First-principles data

| formula | space group | case | theory | remark | ionization potential [eV] | measured |
|---|---|---|---|---|---|---|
| ordered Sn0.5Ge0.5SSe | Pm | isolated sheet, 2-layer slab | HSE06@PBE | doubtful | 6.67 | - |
| CdBr2 | - | Ga substituting for Cd in a sheet, 1 in 12 | DFT-PBE | - | 5.54 | - |
| (11-20) YLaO3 surface | P3m1 | 5.7 Å thick film | DFT-PBE | - | 3.83 | - |
| BaSrO2 | R-3m | (11-20) surface, 5.7 Å film | vdW-DF-cx | - | 1.81 | - |
| Mg3Zn2CdO6 | P31m | (10-10) surface, 5.0 Å film | DFT-r2SCAN | - | 6.10 | - |
| CsI3 | Pnma | (001) surface, 5.2 Å film | HSE06@PBE | - | 6.67 | - |
| (10-10) InAl5Sb6 surface | P31m | 6.5 Å thick film | DFT (LDA) | - | 5.25 | - |
| BP | Fmm2 | isolated sheet, 3-layer slab | DFT (LDA) | - | 5.33 | - |
| (11-20) ordered AlP0.5Sb0.5 surface | R3m | 8.2 Å thick film | DFT-PBEsol | - | 5.16 | - |
| (001) RhO2 surface | P4_2/mnm | 6.2 Å thick film | DFT-PBE | - | 5.49 | - |
| Ga2BAsSb2 | Imm2 | (100) surface, 7.9 Å film | DFT (LDA) | - | 4.57 | - |
| (110) zinc blende CuI surface | - | 4.2 Å thick film | DFT-PBEsol | - | 4.60 | CuI (F-43m): ionisation energy = 5.2 eV |